Calculated properties

ωB97M-V//r2SCAN+rVV10 gives the reaction C2H5* + H2O → C2H6O + H* at a full inhibitor layer of iodoethane (bound by EtI → C2H5* + I*; 1.7 per nm²) on a-HfO2 (6.7 OH/nm²) (1.19 nm² cell) (remark: r2SCAN+rVV10 missed its lab check on layers' densities and losses; one patch of a glass that a learned potential made) an activation barrier relative to the adsorbed state of 2.08 eV, an energy of the transition state with respect to the separated reactants of 1.28 eV and an energy of the adsorbed products relative to the separated reactants of -0.81 eV.
transition-state theory on rev-vdW-DF2//r2SCAN+rVV10 gives the reaction Mo(CO)6 → Mo(CO)5* + CO* at a full inhibitor layer of butanethiol (bound by BuSH → C4H9S* + ½ H2; 5.6 per nm²) on bare TiN(100) (1.78 nm² cell, gas at 10 Pa) (remark: not checked against measurements; from a constrained structure, not a true saddle; its electronic state is in doubt; the final products' energy is unknown; the reference layer relaxed to a lower form; with estimated vibrations) a log₁₀ of the net reaction rate per surface site (s⁻¹) at 150 °C, side reactions ignored of -63.5, a log₁₀ of the net reaction rate per surface site (s⁻¹) at 250 °C, side reactions ignored of -51.8 and a log₁₀ of the net reaction rate per surface site (s⁻¹) at 350 °C, side reactions ignored of -43.7.
optB88-vdW//r2SCAN+rVV10 gives the reaction Al(iBu)3 → Al(iBu)2* + iBu* (Al(iBu)3 = triisobutylaluminium) at a full inhibitor layer of butanethiol (bound by BuSH → C4H9S* + ½ H2; 5.7 per nm²) on bare Ru(0001) (1.57 nm² cell) (remark: not checked against measurements; a surface atom is drawn up, over an unknown barrier; the top may be a constrained point on the way into the layer) an energy of the transition state with respect to the separated reactants of 6.38 eV.
optB88-vdW//r2SCAN+rVV10 gives bis(N,N'-diisopropylacetamidinato)cobalt adsorbed on a full inhibitor layer of (dimethylamino)trimethylsilane (bound by SiMe3(NMe2) + H* → SiC3H9* + C2H7N; 2.8 per nm²), less one molecule per cell, on amorphous SiO2 with 4.1 OH per nm² (1.45 nm² cell) (remark: not checked against measurements; one patch of a glass that a learned potential made; the slab has a lower form) an adsorption energy for molecular (undissociated) adsorption, negative if favourable of -1.21 eV.
transition-state theory on rev-vdW-DF2//r2SCAN+rVV10 gives the reaction [C6H5N]H* + SiH2(NEt2)2 → [C6H5N]SiH2(NEt2)* + HNEt2 (SiH2(NEt2)2 = bis(diethylamino)silane) at a full inhibitor layer of aniline (bound by aniline → C6H6N* + ½ H2; 5.4 per nm²), less one molecule per cell, on bare (111) face of copper (1.48 nm² cell, gas at 10 Pa) (remark: not checked against measurements; a higher saddle may lie on the way; an unconfirmed saddle; with estimated vibrations) a log₁₀ of the net reaction rate per surface site (s⁻¹) at 150 °C, side reactions ignored of -25.5, a log₁₀ of the net reaction rate per surface site (s⁻¹) at 250 °C, side reactions ignored of -21.2 and a log₁₀ of the net reaction rate per surface site (s⁻¹) at 350 °C, side reactions ignored of -18.2.
r2SCAN+rVV10 gives the reaction O-[C4H12NSi]* + MoCl5 → O-MoCl4* + [C4H12NSi]Cl at a full inhibitor layer of bis(dimethylamino)dimethylsilane (bound by SiMe2(NMe2)2 + H* → SiC4H12N* + C2H7N; 2.0 per nm²) on a-MoO3 with 4.1 OH/nm² (Mo native oxide model) (1.46 nm² cell) (remark: one patch of a glass that a learned potential made) a transition-state Bader charge of the reacting O atom of -1.20 e, a transition-state Bader charge of the reacting Si atom of 2.99 e, a transition-state Bader charge of the reacting Mo atom of 2.21 e and a transition-state Bader charge of the reacting Cl atom of -0.68 e.
r2SCAN+rVV10 predicts that the reaction O-H* + Mo(NtBu)2(NMe2)2 → O-Mo(NtBu)(NHtBu)(NMe2)2* (Mo(NtBu)2(NMe2)2 = bis(tert-butylimido)bis(dimethylamido)molybdenum) on wurtzite CoO(0001) with 5.7 bridging OH per nm² (a model of cobalt's native oxide) (1.40 nm² cell) has a H–N separation at the saddle point for the bond that forms of 1.26 Å, a Mo–O separation at the saddle point for the bond that forms of 2.25 Å, a dTS(O–H) of the bond cleaved in the reaction of 1.26 Å and a lower limit on the imaginary-mode wavenumber at the TS of 1363 cm⁻¹.
transition-state theory on rev-vdW-DF2//r2SCAN+rVV10 gives the reaction [C6H13F3NSi]* + Hf(NMe2)4 → NMe2* + [C6H13F3NSi]Hf(NMe2)3* (Hf(NMe2)4 = tetrakis(dimethylamido)hafnium) at a full inhibitor layer of (dimethylamino)dimethyl(3,3,3-trifluoropropyl)silane (bound by SiMe2(C2H4CF3)(NMe2) → SiC6H13NF3* + CH3*; 1.3 per nm²) on bare (110) face of tungsten (1.48 nm² cell, gas at 10 Pa) (remark: not checked against measurements; an unconfirmed saddle; other bonds change too; the reference layer relaxed to a lower form; with estimated vibrations) a log₁₀ of the net reaction rate per surface site (s⁻¹) at 150 °C, side reactions ignored of -25.7, a log₁₀ of the net reaction rate per surface site (s⁻¹) at 250 °C, side reactions ignored of -22.1 and a log₁₀ of the net reaction rate per surface site (s⁻¹) at 350 °C, side reactions ignored of -19.6.